Computed values

rocksalt LuTe was studied in r²SCAN (remark: without dispersion, so weakly bound layers or chains may lie too far apart; the lattice has imaginary phonons at 295 K in one or more functionals), where its cell length a equals 6.020 Å. Experiment gives it a = 5.953 Å (NaCl type, 298 K).
Within GGA-PBEsol, Ga-substituted polar orthorhombic ZrO$_{2}$ with Ga on 12.5% of cation sites and 3.12% of the O sites vacant to compensate it ((111) layer biaxially strained by +2%, one Zr$_{28}$Ga$_{4}$O$_{62}$ quasirandom cell, no configurational averaging) (remark: not checked against measurements; the polar phase is strongly distorted) is found to have a computed E$_{gap}$ (counting any defect levels) of 3.59 eV.
a single Ru adatom on S-covered Cu(100) (θ_S = 0.25 ML) was studied in r2SCAN+rVV10 (remark: this method missed its lab check on metal adatoms; functionals disagree on its spin; the added element's arrangement is assumed), where its adsorption energy relative to the free atom (negative = bound) equals -4.409 eV.
Within DLPNO-CCSD(T)/CBS//B3LYP-D4 plus ωB97M-V/SMD solvation, the aqueous oxidation of the Si-Si bond of SiH(SiH3)(OH)-SiH3 (a cluster model of silicon) by H2O2 (3 further explicit waters, etchant at 1 mol/L, an alternative to the lowest path found, multistep oxidation) (remark: this method missed its lab check) is found to have a ΔG‡ at 25 °C (maximum rise in G from the reactants or any prior minimum) of 111.4 kJ mol⁻¹.